Simulation summary

AsPTe3, neutral Te vacancy (next to 3 P) in a sheet, 30-atom cell; PBE (remark: doubtful: the k-mesh, or the interpolation on it, may be too coarse); work function: 3.95 eV
B4 magnesium monoxide (10-10), 5.7 Å thick film; LDA (remark: doubtful: it includes the strain energy of another functional's geometry); surface energy: 1.50 J/m2 [experiment: MgO (Fm-3m): surface energy = 1.2 J/m² (single crystal, solid-vapour)]
skutterudite iridium triantimonide, Pd at the Ir position, site fraction 1/8; r2SCAN; computed gap between filled and empty levels: 0.000 eV
AuInSe2 (R3m, No. 160), two-dimensional crystal, 1-layer; LDA; density of states within about 0.2 eV of the Fermi level: 0.090 states/eV per atom
LiBeIrCu (F-43m, No. 216), Ag at the Cu position, site fraction 1/8; r2SCAN; substitution energy: 0.50 eV
HgMnTe2 (P-4m2), Al substituting for Hg, 1 in 8; HSEsol; net spin moment of the cell: 1 μB; largest spin moment on one atom: 4.391 μB
Hf2CN (C2/m); PBE; lattice constant a: 10.78 Å; lattice constant b: 3.252 Å; lattice constant c: 9.227 Å; density: 13.06 g/cm³; mean distance to the nearest neighbour: 2.266 Å; β of the conventional cell: 115.4 °
ZrMoS4 (P-6m2, No. 187), neutral S-on-Mo antisite defect, 24-atom host supercell; LDA (remark: doubtful: the average over energy may be far from the value at the Fermi level itself, and can even change the other way); density of states within about 0.4 eV of the Fermi level: 0.344 states/eV per atom